| Formula | Space group | Theory | Formation energy referenced to the P3m1 phases of SnSi3 and SnGe3 [meV atom⁻¹] |
|---|---|---|---|
| trigonal SnSiGe2 | #156 | GFN1-xTB (tight binding) | -76.83 |